Task: estimate the HISS result for defect complex V_O + 2 H near the heterointerface of an amorphous Al2O3 film on amorphous In3GaZn2O8 (0.4 Å deep in a-Al2O3, measured from interface 1) (remark: one site in one model; a lower structure may be missing; not checked against measurements).
Answer: binding energy (positive if bound) relative to 2 free H atoms (charge +2 before and after) 4.27 eV